Calculated properties

compound, system, functional, remark, result
gaseous RhHCpF, -, ωB97X-D3(BJ), -, magnitude of the dipole moment 5.95 D
gaseous CoH3(PF3)3, -, ωB97X-D3(BJ), -, magnitude of the dipole moment 0.30 D
gaseous Rh(OOH)(cod), "cod: 1,5-cyclooctadiene", ωB97X-D3(BJ), -, magnitude of the dipole moment 2.98 D
gaseous Ti(SiF2CH3)Cl3, -, ωB97X-D3(BJ), -, magnitude of the dipole moment 2.02 D
gaseous triplet Pt(CH3S)F5, -, ωB97X-D3(BJ), "a species has a lower, rearranged form; a species is a high-lying triplet, not what would really form", magnitude of the dipole moment 8.60 D
gaseous Rh(cyclo[CH2CHCHCHCHCH])(EtCp), -, ωB97X-D3(BJ), -, magnitude of the dipole moment 0.47 D
gaseous In(OH)Cl2, -, ωB97X-D3(BJ), -, magnitude of the dipole moment 1.40 D
"gaseous SrC18H40N6, the monomer of Sr2(iPr-guan)4", "from the P-1 crystal, 2 f.u. per primitive cell", rev-vdW-DF2, -, dipole moment magnitude 1.00 D
gaseous WO(CH3)3Cl, -, ωB97X-D3(BJ), -, magnitude of the dipole moment 1.62 D
gaseous Fe(C7H7O2)(C5H5) (C7H7O2 has SMILES COC([O-])=C1C=CC=C1), "from the P21/c crystal, 8 f.u. per primitive cell", rev-vdW-DF2, -, dipole moment magnitude 2.32 D; average Fe–C bond length 2.034 Å
gaseous Ti(CH3)3F, -, ωB97X-D3(BJ), -, magnitude of the dipole moment 1.58 D
gaseous Re(C7H15O2)O3 (C7H15O2 has SMILES COC(C)(C)C(C)(C)[O-]), "from the crystal with space group Pbca, 8 formula units per primitive cell", rev-vdW-DF2, -, dipole moment magnitude 7.50 D; average Re–O bond length 1.908 Å
gaseous IrH(O)(CO)3, -, ωB97X-D3(BJ), "a species has a lower, rearranged form", magnitude of the dipole moment 3.43 D
gaseous NbH3(CH3O)Cp, -, ωB97X-D3(BJ), -, magnitude of the dipole moment 2.85 D
gaseous RuO(OH)F3, -, ωB97X-D3(BJ), -, magnitude of the dipole moment 2.65 D
gaseous GeH3OC(CH3)(O), -, ωB97X-D3(BJ), -, magnitude of the dipole moment 1.56 D
gaseous RhCp(vtms), name: (cyclopentadienyl)(vinyltrimethylsilane)rhodium, ωB97M-V without VV10//ωB97X-D3(BJ), -, permanent electric dipole moment 0.90 D
gaseous Ni(C14H20Si2) (C14H20Si2 has SMILES C[Si](C)(c1ccc[cH-]1)[Si](C)(C)[c-]1cccc1), "from the P21/c crystal, 8 f.u. per primitive cell", rev-vdW-DF2, -, dipole moment magnitude 0.05 D; average Ni–C bond length 2.169 Å
gaseous Ni(CH2CHCH2)(CH3S), -, ωB97X-D3(BJ), -, magnitude of the dipole moment 3.42 D
gaseous TaBr3I2, -, ωB97X-D3(BJ), -, magnitude of the dipole moment 0.43 D
gaseous CoH(CH2CHCH2)(CH3)(CO)2, -, ωB97X-D3(BJ), "a species has a lower, rearranged form", magnitude of the dipole moment 1.90 D
gaseous MnSn(C12H26N2)(C5H5)(CO)2 (C12H26N2 has SMILES CC([N-]C(C)(C)C)C(C)[N-]C(C)(C)C), "from the crystal with space group P21/c, 4 formula units per primitive cell, an ordered model of a disordered crystal", rev-vdW-DF2, -, dipole moment magnitude 4.19 D; average Mn–C bond length 2.030 Å; average Sn–N bond length 2.050 Å; average Mn–Sn bond length 2.470 Å
gaseous Ta(CH2SiMe3)Cl4, name: tetrachloro(trimethylsilylmethyl)tantalum, ωB97M-V without VV10//ωB97X-D3(BJ), -, permanent electric dipole moment 2.41 D
gaseous FeCpEt(CO)2, name: dicarbonyl(cyclopentadienyl)(ethyl)iron, ωB97M-V without VV10//ωB97X-D3(BJ), -, permanent electric dipole moment 2.39 D
gaseous VCl3(NHtBu), name: (tert-butylamido)trichlorovanadium, ωB97M-V without VV10//ωB97X-D3(BJ), -, permanent electric dipole moment 4.29 D
gaseous Sc(CH3NC(CH2)NCH3)Cp2, -, ωB97X-D3(BJ), -, magnitude of the dipole moment 2.46 D
gaseous Dy2(C7H11O4)6 (C7H11O4 has SMILES CCOC(=O)C=C([O-])OCC), "from the P-1 crystal, 2 f.u. per primitive cell", rev-vdW-DF2, a free molecule wasn't fully relaxed, dipole moment magnitude 0.00 D; average Dy–O bond length 2.379 Å; average bridged Dy–Dy distance 3.931 Å